Calculated properties

| crystal | case | method | remark | result |
|---|---|---|---|---|
| regular Si-O bond near the interface of SiO2 on Si(001) | 0.5 Å into the Si from interface 1, total charge 0, reaction: Si-O + H2 → Si-H + H-O | HISS | one path at one site in one model; not checked against measurements | IS energy referenced to the separated reactants, neutral site and gas-phase H2 0.12 eV; apparent reaction barrier measured from the isolated neutral site and gaseous H2 2.36 eV; FS energy referenced to the separated reactants, neutral site and gas-phase H2 1.16 eV |
| amorphous In-Ga-O with In:Ga = 2:1 | O atom (bonded to 1 In and 2 Ga; 3.47 Å from the defect) at interstitial H (charge -1; as H on metal; nearest metals In at 1.8 Å, Ga at 2.5 Å, Ga at 2.8 Å, Ga at 2.9 Å and Ga at 3.0 Å) | LAK on r2SCAN geometries | such values missed their lab check; a learned potential made the glass; usually not the lowest form at this charge; includes a lasting rearrangement of the glass | ¹⁷O quadrupolar coupling constant C_Q 5.53 MHz |